Simulation summary

hydroxylated monoclinic ZrO2(-111), with 4.5 bridging OH per nm², surface Zr atom (bonded to 6 O, and to Cl of the adsorbate; 1.5 Å below the adsorbate-free surface's top heavy atom; one of 2 alike) beside intact adsorbed SiHCl3, coverage 0.75 per nm² by HSE06 ΔSCF on r2SCAN+rVV10 geometries (remark: its lab check passed, but had no case like this; at best metastable, as a reacted form is lower; a bond of the surface opens; less sure for a transition metal in a compound) => Zr 3d5/2 core-level shift with respect to the substrate line 0.18 eV